Simulation summary

Within MACE-MPA-0 (machine-learned potential), HfMnIr2Co2Al2 in P-4m2, no. 115 (remark: without LO-TO splitting) is found to have a highest-frequency Γ mode without LO–TO splitting of 347 1/cm.
A 2D form of ZrSnSe4 (under an in-plane biaxial strain of -1%) was studied in r2SCAN+rVV10, where its workfunction equals 6.13 eV.
Within PBEsol, CaLaGaGe in Amm2, no. 38 (keeping the CaLaGaSi lattice) is found to have an aggregate shear-wave velocity V_S of 2.577 km s⁻¹ and a Θ_D (elastic) of 291.3 K.
Hf5Mn4Fe in P4/mmm was studied in PBEsol, where its polycrystalline P-wave velocity equals 4.580 km s⁻¹, its aggregate shear-wave velocity V_S equals 2.383 km s⁻¹ and its Θ_D (elastic) equals 320.7 K.
Sn3GeTe4 in Pmmm, no. 47 was studied in HSE06 (remark: doubtful: it includes the strain energy of another functional's geometry), where its energy per atom referenced to the P2/c atomic arrangement equals -0.976 meV atom⁻¹.
Within HSE06+BSE, XeC2O4F2 in C2/m (at 1.5 GPa) is found to have a binding energy E_b of the lowest-energy direct exciton of 3.655 eV.
alpha-Sr2VO4 in I4/mmm (-1.5% biaxial strain in the (100) plane, other dimensions held) was studied in r2SCAN, where its magnetic moment per atom equals 0.14 μB per atom.
LiAu4 in Immm, no. 71 was studied in vdW-DF-cx, where its E_f equals -0.20 eV atom⁻¹.
ZrGaZn2 in I4/mmm was studied in vdW-DF2, where its density of states N(E) averaged over approximately E_F ± 0.2 eV equals 0.584 states/eV per atom and its average v_F equals 5.291 10⁵ m/s.
Ca7Sb3O2 in I4/mmm, no. 139 was studied in HSE06, where its minimum optical phonon frequency ω_min at the Γ point (imaginary modes negative) equals 59.29 1/cm.
Within LAK, WO3 in R-3c, no. 167 (remark: doubtful: it includes the strain energy of another functional's geometry) is found to have an E_f of -2.34 eV atom⁻¹. Measurements on WO3 (P21/c) find a formation enthalpy of -200 kcal/mol.
Within PET-MAD-S 1.6 (machine-learned potential), ZnInAsS in R3m, no. 160 is found to have a minimum optical phonon frequency ω_min at the Γ point (imaginary modes negative) of 57.46 1/cm.
Within HSE06, Sr2AuAl in R3m, no. 160 (remark: doubtful: it includes the strain energy of another functional's geometry) is found to have an E_f of -0.46 eV atom⁻¹.
MgBe3Ge4P8 in C2, no. 5 (-1.5% (001) biaxial strain) was studied in PET-OMat-S (machine-learned potential), where its cell volume per atom equals 18.5 Å³/atom.
Cs3FeO4 in I4/mmm, no. 139 was studied in HSE06, where its cell volume per atom equals 23.4 Å³/atom.
La4HF3Cl8 in Imm2, no. 44 (at p = 1 GPa) was studied in rVV10, where its cell volume per atom equals 22.9 Å³/atom.
Within PBEsol, NaBa2O6Cl in Fm-3m, no. 225 is found to have a bulk modulus of 95 GPa.
Within rev-vdW-DF2, Pb2Li2STeF2 in P4mm, no. 99 (keeping the Ba2Li2STeF2 lattice) is found to have an E_onset (α = 10 μm⁻¹) of 2.358 eV, a reflectance at 589 nm of 30.53 %, a refractive index at 589 nm of 3.464, an optical extinction coefficient at a wavelength of 589 nm of 0.135, a refractive index at 193 nm of 1.389 and an optical extinction coefficient at a wavelength of 193 nm of 1.517.
Within PBEsol, BiSb3Te6 in C2/m, no. 12 (ordered, space group C2/m, 37% unlike pairs) is found to have an E_f of -0.02 eV atom⁻¹.
Within rVV10, C4H5N3Se in P-1, no. 2 (at p = 4.5 GPa) is found to have a minimum optical phonon frequency ω_min at the Γ point (imaginary modes negative) of 57.79 1/cm.
Within r2SCAN, B2Al5As4Sb3 in R3m is found to have a crystal density of 4.278 g/cm^3, an average distance from each atom to its closest neighbor of 2.395 angstrom, a length of lattice vector a of 3.990 angstrom, a c-axis length of 69.37 angstrom and a mean distance d_avg of the 4 nearest atoms from the B site of 2.371 angstrom.
ScInGaAlO6 in R3, no. 146 was studied in SevenNet-0+D3(BJ) (machine-learned potential), where its cell volume per atom equals 10.5 Å³/atom.
Fe2Co3Al in C2/m, no. 12 was studied in PET-OMat-S (machine-learned potential), where its minimum optical phonon frequency ω_min at the Γ point (imaginary modes negative) equals 133.6 1/cm.
CoIr4Fe3 in I4/mmm was studied in MACE-MPA-0 (machine-learned potential), where its bulk modulus equals 221 GPa.